r²SCAN predicts that orthorhombic LaMg2NbN4 (Pmn21, no. 31) has a bandgap pressure coefficient α_P of 11.4 meV/GPa, a computed volumetric deformation potential of the energy gap of -1.24 eV, a computed V(∂E_g^dir/∂V) of -1.32 eV and a bulk modulus of elasticity of 109 GPa. r²SCAN predicts that rhombohedral La3Rh8Au (R-3m, no. 166) has an unscreened plasma energy of the conduction electrons of 3.43 eV, a lowest principal unscreened plasma frequency of 2.31 eV, a lowest plasmon energy of 10.46 eV, a plasmonic quality factor −ε_1/ε_2 at 633 nm of 0.36, a solar absorptance of an opaque sample of 36 % and a light transmittance τ_v of a 10 nm layer of 19 %. r2SCAN shifted to the HSE06 gap gives orthorhombic MgCd2S3 (Cmc21, no. 36) a long-wavelength index of refraction of 2.17, an optical permittivity ε_opt of 4.69, a real refractive index (589 nm) of 2.27, a long-wavelength birefringence of 0.007, a birefringence at 589 nm of 0.010 and a ν_d of 14. r²SCAN predicts that V2Ni8Pd (P-1) has an average V Bader charge of 1.13 e, an average Ni Bader charge of -0.22 e and an average Pd Bader charge of -0.50 e. Measurements on MnF2 (Pbcn) find a density of 3.99 g/cm³ (orthorhombic high-pressure phase (II), X-ray density, X-ray diffraction). r2SCAN+U gives orthorhombic MnF2 (Pbcn, no. 60) a formation energy relative to the convex hull of 0.0 meV atom⁻¹ and a volumetric mass density of 3.99 g/cm³. r²SCAN gives triclinic Na6PdF12 (P-1, no. 2) a Pd 4d electron count per atom (filled states) of 7.5, an occupied Pd 4d band center relative to the valence band maximum of -3.61 eV, a F 2p electron count per atom (filled states) of 5.6 and an occupied F 2p band center relative to the valence band maximum of -2.16 eV. r2SCAN+rVV10 gives triclinic C15H15NSe2 (P-1, no. 2) an electron mass 11° off the a-axis of 2.0 m0, a m_e* at 7° from c of 2.8 m0 and an electron effective mass at 9° from the normal to the ac plane of 7.5 m0. r²SCAN gives LaY2Al9 (R-3m) a λ at the reflectance dip of 410 nm and a reflectance at the dip of 61 %. r²SCAN gives cubic Cu6TiGeSe8 (F-43m, no. 216) an ε″ (interband, 3 eV) of 4.9 and an ε″ (interband, 5 eV) of 7.1. r²SCAN gives Mg2Ir4In2B (I4/mmm) a modulus of the indium nuclear quadrupole coupling e²Qq/h of 102 MHz, a maximum indium nuclear quadrupole resonance (NQR) frequency of 17.0 MHz, an EFG V_zz (B) of 2.19 ×10²¹ V/m², an asymmetry parameter of the electric field gradient at B of 0.00, a modulus of the boron nuclear quadrupole coupling e²Qq/h of 2.15 MHz and a maximum boron nuclear quadrupole resonance (NQR) frequency of 1.07 MHz. r2SCAN+rVV10 shifted to the HSE06 gap predicts that monoclinic RbAgPaTe3 (P21/m, no. 11) has a computed excess of the optical onset over the energy gap of 0.08 eV, an E_onset (direct absorption, α = 10/μm) of 2.88 eV, a direct contribution to the absorption coefficient at 589 nm of 1.4 per μm and an ideal PCE at 0.5 μm absorber thickness (direct transitions only) of 24.5 %. r2SCAN+rVV10 predicts that rhombohedral K2HgZnBr6 (R3, no. 146) has a hole effective mass in the ab plane of 3.2 m0 and an effective mass of holes in the c direction of 9.9 m0.